First-principles data

## tetragonal Al1 Ga1 N4 Sc2 (I-4, No. 82), (001) biaxial strain, ε = +0.8%
r2SCAN results
mean atomic volume: 12.7 Å³ per atom

## ZrCo2As2 (I4/mmm)
MACE-MPA-0 (machine-learned potential) results
remark: without LO-TO splitting
maximum zone-center phonon frequency (no LO-TO splitting): 286 cm^-1

## monoclinic Al2 C1 Fe2 La2 (C2/m, No. 12), (001) in-plane biaxial strain of +1.6%, no out-of-plane cell relaxation
SevenNet-l3i5 (machine-learned potential) results
energy difference ΔE with respect to the unstrained lattice: 5.962 meV atom⁻¹
mean biaxial stress (tension positive): 3.112 GPa

## rhombohedral Ni1 Pt1 (R-3m, No. 166)
PBEsol results
remark: without LO-TO splitting
maximum zone-center phonon frequency (no LO-TO splitting): 282 cm^-1

## SiTe2 (Fdd2)
PBEsol results
mean atomic volume: 37.2 Å³ per atom

## Ni5Pb (Cmmm), on the lattice of Ni5Ge
PBEsol results
wavenumber of the lowest-lying optical phonon at the Brillouin zone centre (negative if imaginary): 143.1 cm^-1

## rhombohedral Au2 C1 Sc2 (R-3m, No. 166)
PBEsol results
remark: without LO-TO splitting
maximum zone-center phonon frequency (no LO-TO splitting): 515 cm^-1

## tetragonal Au1 V1 (P4/mmm, No. 123)
r2SCAN+SOC results
mean atomic volume: 15.1 Å³ per atom